formula; symmetry; system; theory; result
TaNbI6Br2; C2; -; HSE06+D3; energy of mixing from TaI3Br and NbI3Br in the C2/m structure -3.198 meV/atom
(10-10) Cu5In surface; P-62m; 15.9 Å thick film; DFT (LDA); work function 4.59 eV